Calculated properties

Within DFT-PBEsol, Sc2Cu2In (P4/mbm) (remark: doubtful: the k-mesh, or the interpolation on it, may be too coarse) is found to have a density of states within about 0.4 eV of the Fermi level of 0.683 states/eV per atom.

Within PBEsol+DMFT, Rb2LiCrBr6 (P-3m1) is found to have a largest lasting moment of a d shell in the paramagnet of 3.159 μB and a largest instantaneous moment of a d shell of 3.330 μB.

Within DFT-r2SCAN, a neutral Ru self-interstitial in CsRu2As2 (I4/mmm) (25-atom cell) is found to have a largest shift of a host atom of 0.606 Å.

The (110) face of Cs2CrF6 (Fm-3m) (9.4 Å film) was studied in DFT-r2SCAN, where its largest spin moment on one atom equals 1.713 μB.

Within DFT-HSE06, Ge substituting for Bi in Y2BiO2 (I4/mmm) (1 in 5) is found to have a density of states within about 0.4 eV of the Fermi level of 0.131 states/eV per atom.

Within DFT-PBEsol, Pt5ZnAl2 (Cmmm) is found to have a volume of 14.3 Å³ per atom.

HfTi3Ir2Al16 (I4mm) was studied in DFT-PBEsol, where its formation energy equals -0.48 eV per atom.

Within CAM-B3LYP, an I-on-Cl substitution (2-fold site) in WCl3Br (C2/m) (16.7% I) is found to have a calculated gap between filled and empty levels of 3.794 eV.

Within DFT-PBEsol, a Cd-on-Ga substitution (site 3 of 4) in Ga4AlP2Sb3 (R3m) (1 in 16) is found to have a substitution energy of 0.29 eV.

K2InGaS4 (Pc) was studied in HSEsol (remark: doubtful: it includes the strain energy of another functional's geometry), where its energy of mixing from KInS2 and KGaS2 in the Pna21 structure equals 0.645 meV/atom.

Within DFT-r2SCAN, the (110) face of Zr3In2Al (P4/mmm) (4.4 Å film) is found to have a mean distance to the nearest neighbour of 2.965 Å, a distance between the film's outermost nuclei of 2.248 Å and a shortest distance between two atoms of 2.775 Å.

Within PET-MAD-S 1.6 (machine-learned potential), the (010) face of TiGa2F8 (C2/m) (10.3 Å film) is found to have a surface energy of 0.40 J/m².

A Ta-on-Zr substitution in SrZrGeO5 (C2/c) (1 in 4) was studied in DFT-HSE06, where its substitution energy equals 3.32 eV.

Within DFT-HSE06, a neutral Se-site vacancy (site 4 of 6) in BaB2SiSe6 (P1) (30-atom cell, from the pure elements) (remark: doubtful: it includes the strain energy of another functional's geometry) is found to have a formation energy of 2.40 eV.

A Ni-on-Pt substitution in Ru2PtGa4 (I4/mmm) (1 in 4) was studied in r2SCAN+rVV10, where its density of states within about 0.4 eV of the Fermi level equals 0.353 states/eV per atom.

MnRhCoSi (F-43m) was studied in DFT-PBEsol, where its net magnetic moment equals 1.25 μB per atom.

The (10-10) surface of ScNi3Ga2 (P63/mmc) (10.5 Å film) was studied in r2SCAN+rVV10, where its density of states within about 0.2 eV of the Fermi level equals 0.591 states/eV per atom.

Within DFT-PBEsol, a (001) slab of MgZrN2 (about 11 Å thick ({11-20} on the underlying hexagonal axes), with Ca for the outermost Mg) is found to have an electron affinity of 1.65 eV.

A P-on-C substitution (site 1 of 7) in Nb2W2Mo3C7 (P3m1) (4.76% P) was studied in DFT-PBEsol, where its density of states within about 0.4 eV of the Fermi level equals 0.346 states/eV per atom.

Ga substituting for Al in FeAlGe (P42/mmc) (25% Ga) was studied in DFT-r2SCAN, where its lattice constant a equals 4.017 Å, its lattice constant c equals 5.371 Å, its mean distance from the doped site to its 10 nearest neighbours equals 2.640 Å and its change in volume per atom equals 0.185 %.

A neutral Au-site vacancy in PtAuBi2 (R-3m) (28-atom cell) was studied in DFT-r2SCAN, where its mean outward shift of the defect site's first shell of neighbours equals 0.073 Å and its largest shift of a host atom equals 0.075 Å.

A neutral Rh-on-Co antisite defect (site 1 of 2) in RhCo2Ni3Al6 (Amm2) (24-atom cell, from the pure elements) was studied in BEEF-vdW (remark: doubtful: it includes the strain energy of another functional's geometry), where its formation energy equals -0.71 eV.

Within SevenNet-l3i5 (machine-learned potential), NaRhF6 (Fm-3m) is found to have a formation energy of -1.82 eV per atom.

Within DFT-r2SCAN, a (100) slab of Ca6GaAl (about 13 Å thick ({110} on the underlying tetragonal axes), with In for the outermost Al) is found to have a work function of 2.98 eV.